Calculated properties

Q: What does r2SCAN+rVV10 give for the reaction O-Co(iPr-amd)* + H2S → O-Co(SH)* + HiPr-amd (co-reactant's ligand exchange; following O-H* + Co(iPr-amd)2 → O-Co(iPr-amd)* + HiPr-amd; the grafted Co is bonded to one O and one OH of the surface; iPr-amd = N,N'-diisopropylacetamidinato) on α-cristobalite SiO2(101) with single silanols (one OH per surface Si) at 4.9 per nm² (surface cell area 1.63 nm²) (remark: the reference surface isn't in its lowest form; the reference surface relaxed to a lower form)?
A: The zero-point energy correction to the activation energy from the adsorbed state is -0.06 eV, the ZPE contribution to the saddle-point energy relative to the separated reactants is 0.01 eV, the zero-point correction to E_ads before reaction is 0.07 eV and the ZPE correction to the reaction energy, separated reactants → separated products is 0.15 eV.